[DFT-LDA] TaMo2ReSe8 (Pmm2): near-Fermi-level density of states (DOS, window half-width ≈ 0.4 eV) = 0.439 states/eV per atom, largest local magnetic moment (spin contribution) = 0.000 μB
[SCAN] TiNbWN3 (P3m1), neutral Nb-on-Ti antisite (Nb_Ti), 24-atom simulation cell: near-Fermi-level density of states (DOS, window half-width ≈ 0.4 eV) = 0.177 states/eV per atom